First-principles data

## trigonal Zr6CO2 (space group P-31m, trigonal), lattice parameters set to Ti6CO2 values
HISS results
density of states within about 0.2 eV of the Fermi level: 0.549 states/eV per atom

## monoclinic Co3RuAl2 (space group Cm, monoclinic), lattice parameters set to Co3NiAl2 values
r²SCAN results
density of states within about 0.2 eV of the Fermi level: 0.526 states/eV per atom
spin polarisation near the Fermi level: -9.43 %
largest spin moment on one atom: 1.601 μB